Calculated properties

* In4Ga2Se5S in P3m1: B3PW91 calculated energy gap 1.54 eV
* W3ZrS8 in P-6m2: rev-vdW-DF2 calculated energy gap 0.00 eV